Simulation summary

FeAl2 (space group Fddd) was studied in HSE06, where its computed minimum direct energy gap equals 0.91 eV.